Calculated properties

Formula, Space group, Functional, Volume per atom [Å^3/atom]
In2Sb, P63/mmc, HSE06 hybrid DFT, 27.1